Computed values

Q: What does SevenNet-0 (machine-learned potential) give for Sn4GeSi3 in Cm?
A: The bulk modulus is 50 GPa.

Q: What does GGA-PBEsol give for rhombohedral LuN3W in R3c, rhombohedral?
A: The bulk modulus is 195 GPa.